Computed values

Within DFT (r2SCAN), CeAcB12 (space group P4/mmm) is found to have a states at Fermi level with spin-orbit coupling of 0.18 per eV per atom.

Within DFT (r2SCAN), trigonal HfRh3Zn2 (space group P-3m1, trigonal) is found to have a states at Fermi level with spin-orbit coupling of 0.28 per eV per atom and a cohesive energy with spin-orbit coupling of 4.89 eV/atom.

Within r²SCAN+U+rVV10, triclinic CsPb2NiCl8 (space group P-1, triclinic) is found to have a states at Fermi level with spin-orbit coupling of 0.41 per eV per atom.

Within DFT (r2SCAN), hexagonal Nb2PtZn3 (space group P6_3/mmc, hexagonal) is found to have a states at Fermi level with spin-orbit coupling of 0.60 per eV per atom and a cohesive energy with spin-orbit coupling of 4.08 eV/atom.